w-aluminum nitride, $\mathrm{V_{N}}$-$\mathrm{Mg_{Al}}$ associate, charge +1, spin 1/2, about Cs symmetry, nucleus: N with 4 Al at 1.84 to 1.92 Å, 1.84 Å from the atom with the most spin, mean of 2 alike / PBEsol on HSE06 geometries / ¹⁴N Fermi contact hyperfine constant 4.07 MHz / axial part b of the ¹⁴N hyperfine interaction (A∥ = a$_{iso}$ + 2b) 1.22 MHz / e²Qq/h (¹⁴N) 0.33 MHz / Voronoi atomic spin population ρ 0.025 electrons